r²SCAN gives Nb6Mn6BeSi5 (P-62m) a formation enthalpy of -0.5 eV atom⁻¹.